Computed values

## IrLuSi3 (I4mm)
DFT (r2SCAN) results
remark: without LO-TO splitting
ω_max(Γ): 445 cm-1

## YSF (Pnma)
DFT-PBEsol results
remark: without LO-TO splitting
ω_max(Γ): 444 cm-1

## Co2LuGe2 (I4/mmm)
HISS results
remark: without LO-TO splitting
ω_max(Γ): 338 cm-1

## Hf3Te2Se (R32)
HISS results
remark: without LO-TO splitting
ω_max(Γ): 208 cm-1

## La2Zn3Al (Cm)
DFT-PBEsol results
remark: without LO-TO splitting
ω_max(Γ): 269 cm-1

## double perovskite Ba2ScNbO6 (Fm-3m)
DFT (r2SCAN) results
remark: without LO-TO splitting
ω_max(Γ): 794 cm-1

## PbSn3Rh2 (Fmm2), at 12 GPa
DFT-PBEsol results
remark: without LO-TO splitting
ω_max(Γ): 266 cm-1

## Ga2MgSr (Fm-3m)
DFT (LDA) results
remark: without LO-TO splitting
ω_max(Γ): 177 cm-1

## Sn2BeMgP2As2 (P1), +2% biaxial strain in the (001) plane
DFT (r2SCAN) results
remark: without LO-TO splitting
ω_max(Γ): 496 cm-1

## Bi2PbZn (I-42d), on the lattice of ZnSnBi2
DFT (r2SCAN) results
remark: without LO-TO splitting
ω_max(Γ): 181 cm-1

## Zr5Nb (C2/m)
MACE-MPA-0 (machine-learned potential) results
remark: without LO-TO splitting
ω_max(Γ): 136 cm-1

## RaSrBiAsO6 (R3)
DFT-PBEsol results
remark: without LO-TO splitting
ω_max(Γ): 653 cm-1